First-principles data

Crystal, Space group, Case, Theory, Remark, Result
Ca4ZrPd5, No. 123, -, DFT (r2SCAN), doubtful, density of states within about 0.2 eV of the Fermi level 0.385 states/eV per atom
Ta2Cr, I4/mmm, "(001) surface, 9.7 Å film", HISS, -, theoretical band gap 0.00 eV
VIr3, No. 221, "Ag_V, 1 of 8 replaced", SCAN+rVV10, doubtful: it includes the strain energy of another functional's geometry, substitution energy 4.27 eV
BaBiS2F, No. 129, "(100)-oriented surface, thickness t = 10.3 Å", DFT (LDA), doubtful: the gap is so narrow that the bands may be crossed or inverted, theoretical band gap 0.04 eV
cobalt antimonate, No. 162, "(10-11)-oriented surface, thickness t = 9.4 Å", DFT (r2SCAN), not the ground state, surface energy 1.10 J/m2
Nb2CoSi2, No. 12, "(100)-oriented surface, thickness t = 8.4 Å", DFT-PBEsol, -, density of states within about 0.2 eV of the Fermi level 0.680 states/eV per atom
NbMo2Se2Te4, No. 156, -, rVV10, -, density of states within about 0.4 eV of the Fermi level 0.538 states/eV per atom
rubidium copper trichloride, No. 140, "(100)-oriented surface, thickness t = 7.0 Å", DFT (r2SCAN), "doubtful: the k-mesh, or the interpolation on it, may be too coarse", density of states within about 0.2 eV of the Fermi level 0.059 states/eV per atom